| Crystal | Space group | Method | Remark | CaZnO2–CaZnS2 mixing energy (Pmmn endmembers as reference) [meV/atom] |
|---|---|---|---|---|
| Ca2 O3 S1 Zn2 | Pmm2 | MACE-MPA-0 (machine-learned potential) | doubtful: the cell and its end members may not have kept one structure | 135.1 |